[DFT-PBEsol] BaTeO4 (I4_1/a, #88): average ε∞ = 3.635, n_avg (long-wavelength limit, mean over directions) = 1.907, extraordinary minus ordinary refractive index = 0.009